Calculated properties

Na$_{2}$Mg(SO$_{4}$)$_{2}$·4H$_{2}$O (P2$_{1}$/c) by r2SCAN meta-GGA => main component V$_{zz}$ of the EFG tensor at Na -0.65 ×10²¹ V/m², Na-site field-gradient asymmetry parameter 0.23, size of the Na NMR quadrupolar coupling C$_{Q}$ 1.65 MHz, Na NQR frequency ν$_{NQR}$ (highest line) 0.830 MHz, main component V$_{zz}$ of the EFG tensor at Mg -0.65 ×10²¹ V/m², Mg-site field-gradient asymmetry parameter 0.25
SrNiAs (P$\bar{6}$m2) by r2SCAN meta-GGA => absorptive part of the interband relative permittivity at 0.5 eV 0.44, absorptive part of the interband relative permittivity at 0.75 eV 32, absorptive part of the interband relative permittivity at 1 eV 11, absorptive part of the interband relative permittivity at 1.25 eV 9.7, absorptive part of the interband relative permittivity at 1.5 eV 7.3, absorptive part of the interband relative permittivity at 2 eV 7.0
Ta3Nb4Ni6 (R-3m) by r2SCAN meta-GGA => ħω_p 2.74 eV, root mean square (RMS) electron velocity on the Fermi surface 1.98 ×10⁵ m/s, figure of merit ρ$_{0λ}$ 14.2 ×10⁻¹⁶ Ω m², smallest principal plasma frequency 2.55 eV, maximum plasma frequency 3.09 eV, resistivity–mean free path product along the best axis 11.5 ×10⁻¹⁶ Ω m²
HfTiMo (Amm2) by r2SCAN meta-GGA => average partial charge on hafnium by Bader partitioning 0.97 e, average partial charge on titanium by Bader partitioning 0.42 e, average partial charge on molybdenum by Bader partitioning -1.39 e
SrMgPt$_{2}$In (I$\bar{4}$m2) by r2SCAN meta-GGA => size of the Mg NMR quadrupolar coupling C$_{Q}$ 1.61 MHz, Mg NQR frequency ν$_{NQR}$ (highest line) 0.482 MHz, main component V$_{zz}$ of the EFG tensor at In 1.75 ×10²¹ V/m², In-site field-gradient asymmetry parameter 0.00, size of the In NMR quadrupolar coupling C$_{Q}$ 32.7 MHz, In NQR frequency ν$_{NQR}$ (highest line) 5.44 MHz
Fr3Rb2Br5 (C2/m) by r2SCAN+rVV10 shifted to the HSE06 gap => optical absorption edge at 1 μm⁻¹ (direct transitions only) 5.20 eV, calculated absorption onset relative to the band gap 0.03 eV, optical absorption edge at 10 μm⁻¹ (direct transitions only) 6.12 eV, α$_{dir}$(589 nm) 0.00 per μm, maximum theoretical PV efficiency for a 0.5-micrometer-thick absorber (direct absorption only) 0.0 %
NiCo3Se8 (C2/m) by r2SCAN+rVV10 => absorptive part of the interband relative permittivity at 0.5 eV 29, absorptive part of the interband relative permittivity at 0.75 eV 29, absorptive part of the interband relative permittivity at 1 eV 28, absorptive part of the interband relative permittivity at 1.25 eV 24, absorptive part of the interband relative permittivity at 1.5 eV 21, absorptive part of the interband relative permittivity at 2 eV 17
La$_{3}$Pt$_{4}$P$_{4}$ (Immm) by r2SCAN meta-GGA => unscreened plasma energy of the conduction electrons 2.73 eV, minimum principal-axis bare plasma energy ħω_p,min 1.68 eV, lowest plasmon energy 13.57 eV, total solar absorptance of an opaque surface 54 %, visible light transmission (VLT) through a 10 nm film 34 %, width of the hyperbolic region 0.00 eV